r2SCAN+rVV10 predicts that CO on Co(0001) with every fcc hollow filled by H (undissociated, 1.19 molecules/nm²) has a shortest C(adsorbate)-Co(surface) bond length of 1.91 Å and a largest adsorption-induced change in C-O bond length of 0.047 Å.